Simulation summary

| Crystal | Symmetry | Functional | Result |
|---|---|---|---|
| SrCa2Mg | P4mm | DFT (r2SCAN) | C11 30.6 GPa; C12 9.9 GPa; C13 16.9 GPa; C33 22.3 GPa; C44 17.5 GPa; C66 15.1 GPa |
| BaSr3Pt2 | C2/m | r2SCAN+rVV10 | C11 27.9 GPa; C12 16.3 GPa; C13 14.4 GPa; C22 40.0 GPa; C23 13.4 GPa; C33 31.8 GPa |